DFT results

Task: estimate the PBEsol (partly with r²SCAN force constants) + T-matrix and Boltzmann transport result for cobalt in an interstitial position in zinc-blende BP (1 × 10^20 defects per cm^3, each with charge +1 and 2 unpaired electrons, no phonon scattering by free carriers) (remark: the same calculation in r2SCAN missed its lab check on dopants that give free carriers; leaves out scattering by the defect's spin or reorientation; from a small supercell, whose images affect the defect strongly).
Answer: LTC at 300 K with the defect modelled as massless and altering only the interatomic force constants 338 W/m·K